Simulation summary

With transition-state theory with Eckart tunneling on r²SCAN-D4//ωB97X-D3(BJ), we obtain for the gas-phase abstraction Ti(CH3CH(CH3)O)4 + H → Ti(CH3CH(CH3)O)3(CH3C(CH3)O) + H2 (remark: not checked against measurements) a log10 of the rate constant in cm³ molecule⁻¹ s⁻¹ (100 °C, high-pressure limit) of -8.8, a log10 of the rate constant in cm³ molecule⁻¹ s⁻¹ (200 °C, high-pressure limit) of -8.9, a log10 of the rate constant in cm³ molecule⁻¹ s⁻¹ (300 °C, high-pressure limit) of -9.1 and a log10 of the rate constant in cm³ molecule⁻¹ s⁻¹ (400 °C, high-pressure limit) of -9.2.
With HSE06-D3//r²SCAN+rVV10, we obtain for ZnEt2 adsorbed on GaN(0001), with three F for every four top Ga atoms (coverage 0.95 per nm², intact) (remark: not checked against measurements; the slab has an unscreened polarization field; at best metastable, as a reacted form is lower in r2SCAN+rVV10; a bond of the surface opens) an adsorption energy (negative if bound) of -2.55 eV.
Calculations on an O atom (bonded to 1 Ga and 2 Zn; 3.73 Å from the defect) at an O vacancy with one H 2.3 Å away (charge -1; as H on metal; the missing O was bonded to 3 In and 1 Ga; the metals nearest to the vacant site are In at 1.9 Å, In at 1.9 Å, Ga at 2.1 Å, In at 2.6 Å and Ga at 3.6 Å) in InGaZnO<sub>4</sub> with an amorphous structure with r2SCAN meta-GGA (remark: not checked against measurements; a learned potential made the glass; it may ionize in a larger cell; metals trap two of the electrons, and in HSE06 such forms are almost never as stable as charge +1; without the cell's charged background, about 0.2 eV higher per unit of positive charge; with the core hole its sign may differ) yield an initial-state O 1s binding-energy shift (relative to its element's mean in the defect-free film) of -0.58 eV and an initial-state O 1s binding-energy shift (relative to the same atom without the defect) of -0.04 eV.
Calculations on an O atom (bonded to 3 In and 1 Zn; to 2 In and 2 Zn without the defect; 1.91 Å from the defect) at an O vacancy holding one H (charge +1; as H on metal; the missing O was bonded to 1 In and 3 Zn; nearest metals Zn at 1.7 Å, In at 1.9 Å, Zn at 2.2 Å, Zn at 2.7 Å and In at 3.3 Å) in a-InZnO (In:Zn = 1:2) with HSE06 on r²SCAN geometries (remark: such values missed their lab check; a learned potential made the glass) yield a quadrupole coupling C_Q of ¹⁷O of 2.85 MHz.
With r²SCAN + Kubo-Greenwood on PBEsol geometries, we obtain for randomly placed Sn atoms on Ta sites in Ta in Im-3m (6.0 per 100 lattice sites, atoms at rest, averaged over directions) a residual resistivity of 42.7 μΩ cm and a residual resistivity per defect concentration of 7.1 μΩ cm per % of sites.
Calculations on a substitutional C impurity at the O site neighboring an O vacancy defect in m-hafnium dioxide (on the O site with 3 Hf neighbours at a mean 2.08 Å and the O site with 3 Hf neighbours at a mean 2.08 Å, net spin 1 μB at charge +3 and 0 μB at charge +2, in a metastable form at charge +2) with r²SCAN + one-dimensional multiphonon theory with HSE06 coupling (remark: it has rearranged away from the named sites; one charge is never the lowest (negative U); other routes probably dominate; depends on where the coupling is taken; such values missed their lab check badly, and real capture can be far faster) yield a direct multiphonon capture cross-section at 300 K (electron capture at charge +3) of 2.6e-19 cm².
Calculations on dissolved Ir in TaSi2 in P6222 (rich limits set by the pure elements or spontaneous vacancies, ignoring other compounds) with r2SCAN meta-GGA (remark: not checked against measurements) yield an equilibrium activation energy of diffusion as an interstitial, from its most stable site (Ta-rich) of 4.40 eV and an equilibrium activation energy of diffusion as an interstitial, from its most stable site (Si-rich) of 4.64 eV.
With r2SCAN meta-GGA, we obtain for Si (Fd-3m) doped with 0.781 at.% substitutional Pb (3.9×10²⁰ cm⁻³) (periodic array of neutral dopants, at the undoped r2SCAN lattice, no spin-orbit coupling) (remark: not checked against measurements) a dopant scattering potential for electrons (rms matrix element times cell volume, between states 0.58 Å⁻¹ apart and 0.04 eV from the band edge) of 28 eV Å³.
Calculations on a Zn atom (bonded to 5 O; 2.41 Å from the defect) at interstitial H (charge +1; as a hydroxyl; nearest metals Zn at 2.4 Å, Zn at 2.4 Å, Zn at 2.4 Å, Zn at 2.6 Å and In at 2.7 Å) in In-Ga-Zn oxide (amorphous, 1:1:4 metal atomic ratio) with HSE06 on r²SCAN geometries (remark: such values missed their lab check; a learned potential made the glass; includes a lasting rearrangement of the glass) yield a quadrupole coupling C_Q of ⁶⁷Zn of 14.7 MHz.
Calculations on the reaction CH3CH2OH* → CH3CHOH* + H* on Mo(110) precovered with 5.3 I per nm² (1.12 nm² cell) with r²SCAN+rVV10//rev-vdW-DF2 (remark: the same calculation in rev-vdW-DF2 missed its lab check on clean surfaces' barriers; the barrier may be too high, as the path starts above the reactants' lowest state) yield an energy of the transition state relative to the gas-phase reactant of 0.18 eV and an energy of the transition state less that on the clean surface, both relative to the gas of 0.56 eV.
Calculations on the reaction Al-O + HCl → Al-Cl + H-O of one molecule with one Al-O bond in amorphous-phase LaAlO<sub>3</sub> (at one 1.79 Å bond picked as typical, with the attacked Al bonded to 4 O, and the leaving O to 2 Al and 1 La at angles of 93° and 126° to the bond) with PBE0-D3(BJ) on r²SCAN+rVV10 geometries (remark: a learned potential made the glass; the molecule falls apart with no barrier; the attacked bond doesn't fully break) yield a calculated gap of the cell at Γ (in the product) of 5.65 eV.
Calculations on the reaction Rh(hfac)(CO)2* → Rh(hfac)(CO)* + CO* on Rh(211) precovered with 5.6 CO per nm² (1.78 nm² cell, hfac: hexafluoroacetylacetonate) with optB88-vdW//rev-vdW-DF2 (remark: the same calculation in rev-vdW-DF2 missed its lab check on clean surfaces' barriers) yield an activation barrier from the adsorbed reactant of 0.33 eV and an energy of the transition state relative to the gas-phase reactant of -2.22 eV.
Calculations on an O vacancy in the interfacial region of orthorhombic Hf<sub>0.5</sub>Zr<sub>0.5</sub>O<sub>2</sub>(100) on amorphous Al<sub>2</sub>O<sub>3</sub> (0.8 Å into the orthorhombic Hf0.5Zr0.5O2 from interface 1, total charge +1, reaction: H in the O vacancy → the vacancy + H on a nearby anion) with HSE06 + transition-state theory with a kT/h prefactor (remark: one path at one site in one model; a higher saddle may be missing; not checked against measurements) yield a log10 of the zero-point-corrected forward rate per second (at 125 °C) of -34.8 and a log10 of the zero-point-corrected forward rate per second (at 400 °C) of -15.1.
With DFT (PBEsol), we obtain for a lone Mo adatom on the Mn-alloyed Cu(111) surface, with Mn in 25% of top-layer sites (remark: functionals disagree on its spin; the added element's arrangement is assumed) an energy change on exchange with a surface atom of -0.608 eV.
With r²SCAN+rVV10, we obtain for Cl-covered diamond(100) at 19.8 Cl atoms/nm², starting from the clean (2×1) symmetric-dimer surface (1.01 nm² cell) (remark: a rebuilt layer, which a real surface needn't reach; from a provisional projection; r2SCAN+rVV10's magnetism here may be an artefact) a mean ICOHP of the intact back bonds to C before the modification (lifted surface C bonded to 1 Cl of the added atoms) of -11.50 eV and a mean ICOHP of the intact back bonds to C after the modification (lifted surface C bonded to 1 Cl of the added atoms) of -13.70 eV.
With rev-vdW-DF2, we obtain for an ordered monolayer of the phosphonic acid C11H25O4P (R-PO(OH)2 → RPO3H* + ½ H2, R = 11-hydroxyundecyl) on bare Au(111) substrate (4.58 molecules per nm², 1 per cell) (remark: without the herringbone reconstruction) a number of gauche bonds in the tails of 0 per cell, a mean number of bonds to the surface of 2 per molecule and a mean bond length from the molecule's O to the surface's Au of 2.27 Å.
Calculations on SnSe<sub>2</sub> under ZrSSe (S-Zr-Se from the bottom), AbC BaC-stacked bilayer (sites lettered from the bottom, anions in capitals, strained to a common lattice) with r²SCAN+rVV10 (remark: not checked against measurements) yield an energy relative to AbC AcB stacking of -11.33 meV per unit cell, an interlayer spacing between the facing atomic planes of 3.086 Å, an electrostatic potential step (vacuum above minus below) of -114.6 mV, an interlayer shear mode of rigid layers of 15.6 cm-1, an interlayer breathing mode of rigid layers of 30.7 cm-1 and an electron transfer from the lower layer to the upper of 0.40 ×10¹² cm⁻².
With r2SCAN meta-GGA, we obtain for a substitutional Si impurity at the Hf site neighboring a substitutional W impurity at the Hf site in ordered Hf<sub>0.5</sub>Zr<sub>0.5</sub>O<sub>2</sub> in Pc, No. 7 (polar orthorhombic phase, Hf and Zr in alternate (001) planes, charge +2, C1 symmetry, local vibrational mode: the 2nd highest of 3 found about its light atoms, mainly a stretch of O-Si) (remark: its lab check passed, but had no case like this) a harmonic wavenumber of 877 cm-1, a harmonic wavenumber (96-site cell, one k-point) of 902 cm-1, a harmonic wavenumber (³⁰Si in place of ²⁸Si at the defect's Si) of 870 cm-1 and a harmonic wavenumber (¹⁸O in place of ¹⁶O at an O 1.65 Å from the defect's Si) of 849 cm-1.
Calculations on the band of the antisymmetric N-C stretch of CH3 bonded to N (mixed with the rock of CH3 bonded to N; the higher in wavenumber of 2 such; 4 modes per cell) at the reacting site after the step Ta(NMe2)5 → Ta(NMe2)4* + NMe2* on adsorbate-free Ru(0001) (1.0 nm² cell) with rev-vdW-DF2 (remark: the product may have lower forms) yield a mean length of the stretching bonds of 1.459 Å.
Calculations on an O atom (bonded to 1 In and 2 Ga; 2.49 Å from the defect) at an O vacancy holding one H (charge -1; as H on metal; the missing O was bonded to 2 In and 1 Ga; nearest metals In at 1.6 Å, Ga at 2.4 Å, In at 2.4 Å, Ga at 2.8 Å and Zn at 3.1 Å) in amorphous In-Ga-Zn oxide (In:Ga:Zn = 2:3:1) with HSE06 on r²SCAN geometries (remark: such values missed their lab check; a learned potential made the glass; metals trap two of the electrons, and in HSE06 such forms are almost never as stable as charge +1) yield a quadrupole coupling C_Q of ¹⁷O of 5.13 MHz.
Calculations on the protonolysis reaction MoO<sub>2</sub>Cl<sub>2</sub>(g) + CH<sub>3</sub>CH<sub>2</sub>OH(g) → MoO<sub>2</sub>(CH<sub>3</sub>CH<sub>2</sub>O)Cl(g) + HCl(g) with ωB97M-V//ωB97X-D3(BJ) (remark: this method missed its lab check on transition metals' reaction enthalpies) yield a reaction enthalpy at 298 K of -1.9 kJ/mol, a Gibbs energy of reaction at 100 °C and 1 bar of 4.7 kJ/mol, a Gibbs energy of reaction at 200 °C and 1 bar of 7.2 kJ/mol, a Gibbs energy of reaction at 300 °C and 1 bar of 9.6 kJ/mol and a Gibbs energy of reaction at 400 °C and 1 bar of 12.0 kJ/mol.
Calculations on the reaction Al(Me-amd)* → Al* + Me-amd* on Al-terminated NiAl(100) (Me-amd: N,N'-dimethylacetamidinate) with rev-vdW-DF2 (remark: this method missed its lab check) yield an activation barrier from the adsorbed reactant of 0.70 eV.
Calculations on a Ru atom (in a molecule with no bond to the surface; bonded to 10 C) of intact adsorbed (2,4-dimethylpentadienyl)(ethylcyclopentadienyl)ruthenium on β-Si3N4(0001) with 6.0 NH2 and 6.0 NH per nm² (coverage 0.67 per nm²) with r²SCAN on r²SCAN+rVV10 geometries yield a Bader charge of Ru (ground state) of 0.66 e, a Bader charge of Ru (with the core hole, counting its charge) of 0.39 e and an adsorbate's gain of Bader electrons with the core hole (which overstates the charge transfer) of 0.06.
Calculations on the second transition state in the aqueous cleavage of the Si-H bond of Si(SiH3)3-H (a cluster model of silicon) by OH⁻ (6 further explicit waters, etchant at 1 mol/L, associative path; at this point: Si-H breaks and H transfer) with ωB97M-V/SMD//B3LYP-D4 yield a Si-H Wiberg bond order (bond to the leaving group) of 0.09, an intrinsic atomic orbital charge on the central Si of 0.52 e and an intrinsic atomic orbital charge on the leaving H of -0.41 e.
With CCSD(T) with measured sublimation enthalpies and rev-vdW-DF2's formation energy of the solid, we obtain for MoO<sub>2</sub>Br<sub>2</sub> + 8/3 SiH<sub>3</sub>CH<sub>3</sub> → MoSi<sub>2</sub> + 2/3 SiBr<sub>3</sub>CH<sub>3</sub> + 2 CO + 7 H<sub>2</sub>, with MoSi<sub>2</sub> solid and all other species gaseous a reaction enthalpy at 298 K of -0.26 eV.
Calculations on a Ga atom (bonded to 4 O at 1.78 to 2.08 Å; 4.5 Å from the defect's centre; 1.2 Å into the β-Ga2O3 from the interface) at interstitial H (charge +1; 0.3 Å into the β-Ga2O3 from the interface) in a stack of a-SiO<sub>2</sub>/(-201) β-Ga<sub>2</sub>O<sub>3</sub> heterostructure with r²SCAN ΔSCF on HSE06 geometries (remark: atoms' shifts narrowly missed their lab check; one small model of the interface; a lower structure may be missing) yield a core-level Ga 2p binding-energy shift (relative to the same atom without the defect) of 0.43 eV.
With r²SCAN ΔSCF on HSE06 geometries, we obtain for an O atom (bonded to 1 O at 1.45 Å, 1 Ga at 1.97 Å and 1 In at 2.23 Å; 3.3 Å from the defect's centre; 3.2 Å into the amorphous InGa3Zn2O8 from the interface) at a Ga vacancy with added H (charge 0; 1.5 Å into the amorphous InGa3Zn2O8 from the interface) in a stack of amorphous Al<sub>2</sub>O<sub>3</sub>/amorphous InGa<sub>3</sub>Zn<sub>2</sub>O<sub>8</sub> heterostructure (remark: atoms' shifts narrowly missed their lab check; one small model of the interface; includes a wider rearrangement of the stack; atoms move off their sites; a final state kept from drawing electrons into an empty level) a core-level O 1s binding-energy shift (relative to the same atom without the defect) of 2.12 eV.
With PBEsol ΔSCF on HSE06 geometries, we obtain for a Hf atom (bonded to 5 O at 2.02 to 2.11 Å; 3.3 Å from the defect's centre; 3.5 Å into the amorphous HfO2 from the SiO2/HfO2 interface nearest the channel's lower face) at interstitial H (charge +1; 5.2 Å into the amorphous HfO2 from the SiO2/HfO2 interface nearest the channel's lower face) in a stack of HfO<sub>2</sub>/SiO<sub>2</sub> on a (110)-oriented silicon substrate (remark: atoms' shifts narrowly missed their lab check; one small model of the interface; includes a wider rearrangement of the stack; without the defect, a final state kept from drawing electrons into an empty level; a final state kept from drawing electrons into an empty level; the frozen core made Hf's shifts 21% too large in test molecules) a core-level Hf 4f binding-energy shift (relative to the same atom without the defect) of 0.62 eV, an initial-state part of the Hf 4f shift (relative to the same atom without the defect) of 0.72 eV and a final-state (screening) part of the Hf 4f shift (relative to the same atom without the defect) of -0.10 eV.
With PBEsol on rescaled r²SCAN geometries, we obtain for a free-standing 1.16 nm thick (0001) film of Al3Ir in P63/mmc (9 atomic layers, both faces Al-terminated and cut 1.32 Å above the next Al/Ir layer, 300 K, current along [11-20]) (remark: not checked against measurements) a ballistic conductance per width (Fermi level shifted by -0.2 eV) of 6.93 G₀/nm, a ballistic conductance per width (Fermi level shifted by -0.1 eV) of 6.56 G₀/nm, a ballistic conductance per width (Fermi level shifted by +0.1 eV) of 5.46 G₀/nm and a ballistic conductance per width (Fermi level shifted by +0.2 eV) of 5.59 G₀/nm.
With ωB97M-V/C-PCM//B3LYP-D4, we obtain for the aqueous cleavage of the Si-N bond of SiCl(OH)2-NHSiH3 (a cluster model of nitride with leftover Cl) by HF with H3PO4 (3 further explicit waters, etchant at 1 mol/L, its parts already together, associative path) (remark: this method missed its lab check) a Gibbs energy of the reactant complex relative to the separated reactants (25 °C) of 15.6 kJ/mol, a Gibbs energy of the first intermediate relative to the separated reactants (adduct, 25 °C) of 52.9 kJ/mol, a Gibbs energy of the second intermediate relative to the separated reactants (adduct, 25 °C) of 14.2 kJ/mol, a Gibbs energy of the third transition state relative to the separated reactants (Si-F forms and 2 H transfers, 25 °C) of 44.5 kJ/mol, a Gibbs energy of the third intermediate relative to the separated reactants (adduct, 25 °C) of -17.0 kJ/mol and a Gibbs energy of the fourth transition state relative to the separated reactants (Si-O breaks, 25 °C) of 29.4 kJ/mol.
With r2SCAN meta-GGA, we obtain for a substitutional Ag impurity at the Sn site in rutile stannic oxide in P4<sub>2</sub>/mnm, No. 136 (net spin 0 μB at charge +1 and 1 μB at charge 0) (remark: from an extrapolated curve; such barriers missed their lab check, and real ones can be far lower) a classical capture barrier from the configuration-coordinate curves (electron capture at charge +1) of 0.23 eV.
Calculations on a single Pt adatom at a close-packed step of Nb(110) with RPBE (remark: the slab's magnetism may be an artefact) yield an energy at the step's foot relative to the terrace of -0.390 eV.